r2SCAN+rVV10 predicts that the band of the bend of OH bonded to Si (the higher in wavenumber of 2 such; one mode per cell) at the reacting site after the step Ge-O-H* + Hf(NMe2)4 → Ge-O-Hf(NMe2)3* + HNMe2 (earlier: GeCl4 binds at O-H and loses Cl as HCl, then H2O replaces the grafted group's Cl with OH, releasing HCl (three times)) on α-cristobalite SiO₂(101) with a single-silanol density of 4.9 nm⁻² (1.6 nm² surface cell) (remark: such values missed their lab check in r2SCAN+rVV10; the product may have lower forms) has a harmonic wavenumber of 1120 cm-1 and a harmonic wavenumber with D in place of H of 825 cm-1.